crystal & system & theory & remark & result \\
\hline
Ir_Ti defect 4.5 Å below the Ti(0001) surface & - & BEEF-vdW on rescaled rev-vdW-DF2 geometries & the same calculation in rev-vdW-DF2 missed its lab check on pure metals; magnetic, but relaxed without spin & substitution energy of Ir for Ti relative to bulk Ir and bulk Ti -1.36 eV \\
Mo_Ti defect at a depth of 2.8 Å in Si/Ti-terminated C54-TiSi$_{2}$(131) & axes chosen so that a < b < c & r²SCAN+rVV10 on rescaled rev-vdW-DF2 geometries & the same calculation in rev-vdW-DF2 missed its lab check on pure metals & substitution energy of Mo for Ti relative to bulk Mo and bulk Ti 0.25 eV; impurity segregation energy, E(this site) − E(same site type 4.6 Å deep) 0.07 eV \\
substitutional Sn on the Zr site in amorphous Ru$_{50}$Zr$_{50}$ & avg. over sites & PBEsol on r²SCAN geometries & not checked against measurements; a learned potential made the glass; only 1 site gave a value & site-substitution energy against elemental bulk Sn and Zr 0.55 eV \\
substitutional S at a top-layer Ru site of Al/Ru-terminated RuAl(110) & structural relaxation displaces sulfur from the site & rev-vdW-DF2 & this method missed its lab check on pure metals; metastable, as the impurity lies lower away from the site & S_Ru defect formation energy with chemical potentials from gas-phase H$_{2}$S minus H$_{2}$ for S and the elemental solid for Ru -1.28 eV; impurity segregation energy, E(this site) − E(same site type 4.2 Å deep) -2.51 eV \\
Mg substituting for one Sc atom at a depth of 2.6 Å in Sc-terminated ScSi(010) & axes labelled so that c < a < b & r²SCAN+rVV10 on rescaled rev-vdW-DF2 geometries & the same calculation in rev-vdW-DF2 missed its lab check on pure metals; run without spin, though it may be magnetic & substitution energy of Mg for Sc relative to bulk Mg and bulk Sc 1.84 eV \\
Pt in place of one Ti atom 5.1 Å below the Si/Ti-terminated TiSi(210) surface & axes b < c < a & rev-vdW-DF2 & this method missed its lab check on pure metals & substitution energy of Pt for Ti relative to bulk Pt and bulk Ti 1.73 eV \\
Ni/Si-terminated NiSi(010) with one Si atom 5.0 Å below the surface replaced by Ga & crystal axes b, a, c in order of increasing length & RPBE on rescaled rev-vdW-DF2 geometries & the same calculation in rev-vdW-DF2 missed its lab check on pure metals & reaction energy of Ga-for-Si substitution by GaH$_{3}$ gas, with 3/2 H$_{2}$(g) and solid Si as by-products -0.85 eV \\
Ru in place of one Ti atom 0.2 Å below the TiN(100) surface & - & rev-vdW-DF2 & this method missed its lab check on pure metals & substitution energy of Ru for Ti relative to bulk Ru and bulk Ti 4.69 eV; impurity segregation energy, E(this site) − E(same site type 4.2 Å deep) -0.62 eV \\
Rh in place of one Si atom 0.6 Å below the Ni-terminated δ-Ni2Si(100) surface & axes b < a < c & BEEF-vdW on rescaled rev-vdW-DF2 geometries & the same calculation in rev-vdW-DF2 missed its lab check on pure metals; the clean slab may be magnetic & substitution energy of Rh for Si relative to bulk Rh and bulk Si 2.20 eV \\
Pd in place of one Si atom in the top plane of the Si-terminated PtSi(011) surface & axes b < a < c & BEEF-vdW on rescaled rev-vdW-DF2 geometries & the same calculation in rev-vdW-DF2 missed its lab check on pure metals & substitution energy of Pd for Si relative to bulk Pd and bulk Si 0.49 eV; impurity segregation energy, E(this site) − E(same site type 5.1 Å deep) -0.34 eV \\
substitutional Be on the Ni site in amorphous Ni$_{50}$Zr$_{50}$ & avg. over sites & DFT-r2SCAN & not checked against measurements; a learned potential made the glass; only 2 sites gave a value & site-substitution energy against elemental bulk Be and Ni 0.88 eV \\
Ir in place of one Si atom in the top plane of the Si-terminated TaSi2(10-12) surface & Ir relaxes off the site & rev-vdW-DF2 & this method missed its lab check on pure metals & substitution energy of Ir for Si relative to bulk Ir and bulk Si 1.50 eV; impurity segregation energy, E(this site) − E(same site type 4.2 Å deep) 0.26 eV \\